r²SCAN predicts that Ag4NiRh (#47) (lattice fixed to that of RhPdAg4) has a calculated E_gap of 0.00 eV. PET-OMat-S+D3(BJ) (machine-learned potential) gives gallium orthoniobate (#119) a minimum optical phonon frequency ω_min at the Γ point (imaginary modes negative) of 124.7 cm-1, a direction-averaged lattice contribution to the thermal conductivity at 300 K of 4.938 W/(m·K), a κ_lat ⊥ c at 300 K of 6.473 W/(m·K), a c-axis lattice thermal conductivity at 300 K of 1.868 W/(m·K) and a directionally averaged lattice thermal conductivity at 300 K without isotope scattering of 4.942 W/(m·K). vdW-DF3-opt2 predicts that Sn4PbO9 (#5) has an electron effective mass of 1.61 m₀. r²SCAN predicts that InAl3P2As2 (Cmm2) has an ω_max(Γ) of the simulation cell of 407.8 cm-1. r²SCAN predicts that rock-salt MgSe (Fm-3m) (-1% biaxial strain in the (001) plane) has a calculated E_gap of 2.40 eV. As measured, unstrained MgSe (zinc blende, F-43m) has a band gap of 4.05 eV (300 K). r²SCAN+D3(BJ) gives HfV2SSe5 (P3m1) a magnetization M of 0.23 μB/atom. optB88-vdW predicts that Pb3ZrSr4O12 (#2) ((010) biaxial strain, ε = -1.6%) has a calculated min. direct gap of 1.621 eV. DD-RSH-CAM+SOC predicts that KRbMgZn2Se4 (Cm) has a calculated E_gap of 3.58 eV.